Simulation summary

surface-bound Al(CH3) on the (111) facet of platinum, 1.29 nm² cell / RPBE//rev-vdW-DF2 (remark: not checked against measurements) / adsorbate formation energy averaged over the layer, 9.3 nm⁻², with chemical potentials set by Al(s), CH4(g) and H2(g) -0.76 eV / adsorbate formation energy averaged over the layer, 10.1 nm⁻², with chemical potentials set by Al(s), CH4(g) and H2(g) -0.56 eV